## amorphous InGaZnO4, In atom (neighbours O at 2.08, 2.08, 2.09, 2.12 and 2.28 Å; nearest metal Ga at 3.00 Å; 2.53 Å from the defect) at an O vacancy holding two H (charge +1; as two H on metals; the missing O was bonded to 3 In and 1 Zn; nearest metals Zn at 1.7 Å, In at 2.3 Å, In at 2.3 Å, In at 2.5 Å and Zn at 3.0 Å)
HSE06 on r2SCAN geometries results
remark: a learned potential made the glass; the structure isn't a minimum in HSE06; this form is never the stable one in HSE06
net s spin on the atom (in its PAW sphere): -0.001 electrons
net p spin on the atom (in its PAW sphere): 0.000 electrons
net d spin on the atom (in its PAW sphere): 0.001 electrons